Computed values

When Si lattice sites left vacant at random in trimolybdenum silicide (Pm$\bar{3}$n, #223) (48% of Si sites, equivalent to 12.0 per 100 total lattice sites) is calculated with PBEsol, the density is 9.16 g/cm³ and the volume change from the perfect crystal with as many sites (uncertain by 0.5 points or more) is -3.8 %.